Task: estimate the r2SCAN+rVV10 result for HfCl4 adsorbed on bare Si-Co-Si-terminated CoSi₂(111) surface (surface cell area 1.10 nm²).
Answer: shortest distance from the molecule's Cl to the surface's Si 2.32 Å, shortest distance from the molecule's Hf to the surface's Si 3.31 Å, largest Hf-Cl bond stretch on adsorption 10 % and q_Bader of the adsorbed molecule -0.36 e

Task: estimate the LAK on r2SCAN geometries result for an O atom (bonded to 2 Ga and 1 Zn; 3.92 Å from the defect) at interstitial H (charge +1; as a hydroxyl; nearest metals Ga at 2.4 Å, Zn at 2.5 Å, Ga at 2.7 Å, Ga at 2.8 Å and Zn at 2.8 Å) in amorphous Ga-Zn oxide (Ga:Zn = 2:1) (remark: such values missed their lab check; a learned potential made the glass).
Answer: nuclear quadrupole coupling constant C_Q of ¹⁷O 3.49 MHz

Task: estimate the CCSD(T)//ωB97X-D3(BJ) result for ion-pair production in the gas phase (e + CHFClI → CFClI⁺ + H⁻ + e) (remark: not checked against measurements).
Answer: 0 K thermochemical threshold energy 11.23 eV

Q: What does PBEsol give for anatase-phase TiO₂ with 2 Ga substituted for Ti and 1 O atom removed in a cell of 8 formula units (lowest-energy arrangement identified, zero stress, space group C2/m, ideal anatase cell setting with a ≤ b) (remark: not checked against measurements; the anatase cell is probably only metastable)?
A: The cell length a is 3.629 Å, the lattice parameter b is 3.863 Å, the lattice parameter c is 10.027 Å, the Vf.u. is 35.07 Å^3 and the greatest deviation of any interaxial angle from 90° is 3.8 deg.

Q: What does DD-PBE0 give for H_O (one H on an O site) in amorphous In-Ga-Zn oxide with In:Ga:Zn = 3:2:1 (mean over sites, EF = E_CBM, vs. ½O₂ and ½H₂) (remark: a learned potential made the glass; not checked against measurements)?
A: The charged-state formation energy (q = +1) is 3.45 eV.

Task: estimate the rev-vdW-DF2 result for an ordered monolayer of the phosphonic acid C4H11O3P (R-PO(OH)2 → RPO3H* + H*, R = butyl, H* on a surface anion) on bare (-111)-oriented monoclinic ZrO₂ surface (remark: not checked against measurements; a small difference, which magnifies errors; at one density or more, a proton has passed between the heads, so the equation gives their average form; at one density or more, protons moved, so the layer isn't quite the equation's product).
Answer: energy change per molecule added on taking the packing density from 2.25 to 4.51 per nm² (negative if energy is released) -1.9 eV

Task: estimate the r2SCAN+rVV10 result for p-toluidine adsorbed on amorphous Si3N4 with 4.3 NH2 and 4.3 NH per nm² (1.16 nm² cell) (remark: one patch of a glass that a learned potential made; the slab has a lower form).
Answer: difference in cell dipole moment, after minus before adsorption (positive if its positive end points outward) -0.26 e Å, zero-point energy (ZPE) contribution to the adsorption energy 0.07 eV and harmonic ΔS of adsorption at 250 °C and 1 bar -188 J/(mol K)

Q: What does r2SCAN on r2SCAN+rVV10 geometries give for the reaction Si-O + HF → Si-F + H-O of one molecule with one Si-O bond in reduced-density amorphous SiO₂ (one typical bond, r = 1.62 Å, θ(Si–O–Si) = 129°, nearest neighbors of attacked Si: 4 O, of leaving O: 2 Si) (remark: barely checked against measurements; the glass is a bond-switching model; probably about 0.2 eV too low, to judge by coupled cluster on molecules)?
A: The ETS (vs. free gas + empty glass) is 0.99 eV and the activation energy relative to the molecule's lowest-energy state next to the bond is 1.32 eV.

Task: estimate the r2SCAN + T-matrix and Boltzmann transport result for H_O in wurtzite beryllia in P6₃mc, No. 186 (charge state +1, free-carrier scattering neglected, defect concentration 1 × 10²⁰ cm⁻³, T = 300 K, RTA) (remark: this method missed its lab check on dopants that give free carriers; the defect's scattering is probably a little low).
Answer: frequency below which phonons carry 50% of the heat 8.3 THz and phonon MFP at 50% thermal conductivity accumulation 51 nm

Q: What does r²SCAN give for the (B_Ga + F_N) complex in wurtzite gallium(III) nitride (charge 0, C3v symmetry, local vibrational mode: the highest of 5)?
A: The fraction of the mode's kinetic energy localized on the defect's B atom is 0.79, the fraction of the mode's kinetic energy localized on the defect's F atom is 0.09, the proportion of the vibrational mode's kinetic energy carried by an N neighbour 1.61 Å away from the B of the defect (greater share of 2 such neighbours) is 0.03, the proportion of the vibrational mode's kinetic energy carried by an N neighbour 1.61 Å away from the B of the defect (lesser share of 2 such neighbours) is 0.03, the mode kinetic energy fraction on N at 1.62 Å from the defect's B is 0.03 and the angle of the mode eigenvector to the crystallographic c axis at the defect's boron atom is 1 deg.

Task: estimate the PBE0-D3(BJ)//ωB97X-D3(BJ) result for gas-phase negative ion formation via e⁻ + SeS₂ → SeS + S⁻ (remark: not checked against measurements).
Answer: 0 K thermochemical threshold energy 0.34 eV

Task: estimate the LC-ωPBE-D3(BJ)/SMD//B3LYP-D4 result for the aqueous Ge(OH)₃-OGe(OH)₃ + HF reaction (Ge–O cleavage, GeO₂ cluster model) (3 additional explicit H₂O, etchant at 1 mol L⁻¹, associative reaction path) (remark: this method missed its lab check).
Answer: Δ‡G at 25 °C (greatest increase from the reactants or any preceding local minimum) 35.5 kJ/mol and base-10 logarithm of the per-bond Eyring rate in s⁻¹ at 25 °C and an etchant concentration of 1 mol L⁻¹ 6.6

Task: estimate the RPBE//rev-vdW-DF2 result for the reaction Al(CH3)2F* → Al(CH3)F* + CH3* on Al-terminated Al3Ti(110).
Answer: activation barrier relative to the adsorbed reactant 0.04 eV and transition-state energy relative to the gas-phase reactant -0.53 eV

Q: What does B3LYP-D4/C-PCM with 12 explicit outer waters give for VO(C₆H₅O₂)(OH)(H₂O)₂⁺ (aq) (octahedral, singlet, ligand bound by 1 phenolic O and 1 phenolic OH, protonated at coordinated phenolic O; ligand, in any protonation state: catecholate)?
A: The mean bond length from V to the ligand's phenolic O is 1.862 Å, the mean bond length from V to the ligand's phenolic OH is 2.301 Å, the mean V–oxo bond distance is 1.578 Å, the ⟨r(V–OOH)⟩ is 1.773 Å, the average V–OH₂ bond length is 2.045 Å and the number of solute–H···OH₂ hydrogen bonds to the outer waters is 6.

Q: What does r2SCAN+rVV10 give for the reaction Si-O + HF → Si-F + H-O of one molecule with one Si-O bond in low-k organosilicate glass (SiCOH) with a 1:1 CH3:Si ratio (Si₂₂C₂₂O₃₃H₆₆ supercell) (attack at the Si of one SiO3C1 unit, 1.63 Å bond picked for low saddle-point energy, leaving O shared by 2 Si with a bridging angle of 132°) (remark: barely checked against measurements; the glass is a bond-switching model; probably about 0.2 eV too low, to judge by coupled cluster on molecules; the highest of 2 saddles; a higher saddle may lie on the way)?
A: The ETS (vs. free gas + empty glass) is 0.56 eV and the activation energy relative to the molecule's lowest-energy state next to the bond is 1.11 eV.

Q: What does ωB97X-D3(BJ) give for an intermediate in the gas-phase protonolysis reaction RhF₆ + HI → RhF₅I + HF (quartet, whose only reacting bonds are the old Rh-F and the new H-F)?
A: The length of the Rh–F bond that is cleaved in the reaction is 2.12 Å, the Mayer bond order (MBO) of the Rh–F bond cleaved during the reaction is 0.34, the length of the H–I bond that is cleaved in the reaction is 5.16 Å, the Mayer bond order (MBO) of the H–I bond cleaved during the reaction is 0.00, the distance between the Rh and I atoms that become bonded in the reaction is 3.40 Å and the Mayer bond order of the Rh–I bond formed in the reaction is 0.02.

Q: What does DD-RSH-CAM give for Pb on In's site in ZnInGaO4 in R3m (remark: spin-orbit coupling matters here, and is left out; the host's gap may be too wide; this method missed its lab check)?
A: The ε(+/-) − Ev is 3.82 eV and the Ec − ε(+/-) is 0.65 eV.

Q: What does r2SCAN+rVV10 give for the reaction Al(Me2amd)* + F* + H(Me2amd)(g) → Al(Me2amd)2* + HF(g) (Me2amd = N,N'-dimethylacetamidinate) at a top Al atom (originally bonded to 3 O and 3 F) on fluorinated α-Al2O3(0001), with 15.3 F per nm² (1.37 nm² cell) (remark: not checked against measurements)?
A: The reaction energy of the ligand uptake step is 0.57 eV.

Task: estimate the harmonic transition-state theory on optB88-vdW//rev-vdW-DF2 result for Mo(CH₃)F₅* → MoF₅* + CH₃* on Mo(110) (remark: the same calculation in rev-vdW-DF2 missed its lab check on barriers; no saddle, as the path falls straight to the products; a reactant or product has no intact minimum; further bonds break past the saddle).
Answer: lg(k_rev/s⁻¹) at 300 °C, site-normalised, unit coverages -1.0

Q: What does r2SCAN+rVV10 give for charge-compensated Lu-doped tetragonal ZrO₂ (P42/nmc) with Lu on 6.25% of cation sites and vacancies on 1.56% of O sites (lattice-matched to the polar phase's (111) plane under +2% biaxial strain, own minimum-energy orientation, cation disorder from a single Zr₃₀Lu₂O₆₃ SQS) (remark: not checked against measurements; the tetragonal cell is distorted, and is tetragonal only on average)?
A: The pseudocubic lattice parameter, shortest axis is 5.123 Å, the intermediate pseudocubic lattice parameter is 5.133 Å and the max(apc, bpc, cpc) is 5.237 Å.

Task: estimate the r2SCAN with HSE06 band edges result for Taᵢ in ferroelectric LN (remark: a lower state may be missing; a further charge may be stable).
Answer: lowest stable defect charge state 2 e

Task: estimate the harmonic transition-state theory on RPBE//rev-vdW-DF2 result for the reaction Al(CH3)* + H* → Al* + CH4* on Al/Co-terminated CoAl(110) (remark: a lower path, on which other bonds change too, may exist).
Answer: 200 °C forward rate constant per site at unit coverages, log10(k/s⁻¹) -10.1, 300 °C forward rate constant per site at unit coverages, log10(k/s⁻¹) -6.2, 400 °C forward rate constant per site at unit coverages, log10(k/s⁻¹) -3.4 and lg(k_rev/s⁻¹) at 300 °C, site-normalised, unit coverages 1.5

Task: estimate the r²SCAN result for aluminum arsenide in F-43m, No. 216 (tensile loading in the [100] direction, uniaxial stress state) (remark: this method missed its lab check).
Answer: ideal tensile strength σ_ideal at the first Cauchy stress maximum 26.3 GPa and theoretical strength as a fraction of the modulus of elasticity E 0.324

Q: What does CCSD(T)//PBE0-D3(BJ) give for the gas-phase reaction AlH3(NMe3) → AlH(NMe3) + H2 (remark: not checked against measurements)?
A: The ΔrH(298 K) is 185.8 kJ/mol.

Q: What does RPBE give for the asymmetric 33.6° grain boundary (-2 -13 5)/(-3 -3 2) (Σ33) in CsCl-type IrAl (remark: not checked against measurements; a lower structure may exist)?
A: The GB energy is 1.26 J m-2.

Task: estimate the r2SCAN ΔSCF on r2SCAN+rVV10 geometries result for a Cl atom (bonded to Si of the surface) of reacted ClF3 (split into Cl (on Si) and 3 × F (on Si)) on Si(100)-(2×1), with one OH and one H on each dimer, and every OH on the same side of the row (coverage 0.85 per nm²) (remark: not checked against measurements; other products may be lower).
Answer: Cl 2p3/2 CLS relative to Cl coordinated to 3 F in an isolated ClF₃ molecule -8.57 eV, Cl 2p3/2 binding-energy shift excluding final-state relaxation, relative to Cl coordinated to 3 F in gaseous ClF₃ -6.43 eV and final-state effect on the Cl 2p3/2 core-electron binding energy shift from Cl bonded to 3 F in gaseous ClF₃ -2.14 eV

Task: estimate the HSE06-D3(BJ)//r2SCAN+rVV10 with a ωB97M-V cluster correction result for the etch step (*Ge)3GeH + HBr(g) → (*Ge)2GeHBr + *GeH (HBr breaking the Ge-Ge back bond) on Ge(111):H (1 H per top Ge) (cell area 1.25 nm²) (remark: r2SCAN+rVV10 missed its lab check on barriers).
Answer: reaction barrier measured from the adsorbed initial state 1.78 eV, energy of the transition state with respect to the infinitely separated reactants 1.63 eV, reverse barrier height 1.47 eV and overall reaction barrier, taken as the greatest climb from any state to one after it 1.78 eV

Task: estimate the RPBE on rescaled r2SCAN geometries result for a freestanding 1.15 nm (111) film of tantalum metal in Im-3m, No. 229 (12-atomic-layer film with current flowing along [10-1] at 300 K) (remark: not checked against measurements; functionals differ widely on its moments).
Answer: ballistic Landauer conductance per width 8.27 G₀/nm, ballistic conductance per unit area 0.554 ×10¹⁵ S/m², ballistic conductance per area normalized to the bulk value 0.329 and σ/σ_bulk in the constant relaxation time approximation with τ = τ_bulk 0.121

Q: What does rev-vdW-DF2 give for CH3C(C)C(C)CH3 adsorbed on Ru/Si-terminated CsCl-type RuSi(110)?
A: The smallest bond length between C of the adsorbate and Si of the surface is 1.82 Å, the smallest bond length between C of the adsorbate and Ru of the surface is 2.10 Å and the longest C–C bond in the adsorbed species is 1.51 Å.

Task: estimate the HSE06 result for N on O's site in amorphous In-Ga-Zn oxide (In:Ga:Zn = 2:1:1) (at an O site originally bonded to Zn at 1.97 Å, In at 2.16 Å, In at 2.18 Å, In at 2.26 Å, Fermi level at the conduction band minimum, against ½N2 and ½O2) (remark: a learned potential made the glass; not checked against measurements, and a related check on crystals missed; one site in one model).
Answer: charged-state formation energy (q = +1) 5.95 eV and charged-state formation energy (q = -1) 4.05 eV

Task: estimate the HSE06 on r2SCAN geometries result for a Zn atom (neighbours O at 1.99, 2.01, 2.03 and 2.18 Å; nearest metal Ga at 3.15 Å; 2.03 Å from the defect) at an O vacancy (charge +1; the missing O was bonded to 2 Ga and 1 Zn; nearest metals Ga at 1.8 Å, Zn at 2.0 Å, In at 2.5 Å, Ga at 3.0 Å and Zn at 3.2 Å) in amorphous In-Ga-Zn oxide (In:Ga:Zn = 2:3:1) (remark: a learned potential made the glass; it may ionize in a larger cell; this form is never the stable one in HSE06).
Answer: s-like net spin within the atom's PAW radius 0.017 electrons, p-orbital spin population in the atom's PAW sphere 0.015 electrons and d component of the site-projected spin magnetisation (PAW sphere) 0.006 electrons

Q: What does r²SCAN give for Ni on La's site in hexagonal La2O3 in P-3m1 (in its lowest form at each charge) (remark: the supercell may bias an open shell's anisotropy; not checked against measurements)?
A: The lowest principal elastic dipole moment at charge -2 and EF = Ev (positive sign: defect expands the lattice) is -1.9 eV, the elastic dipole tensor, middle principal component, q = -2, EF at VBM, positive if the defect expands the lattice is 6.5 eV and the largest principal value of the elastic dipole tensor in charge state -2 with the Fermi level at the VBM (positive for lattice expansion) is 7.8 eV.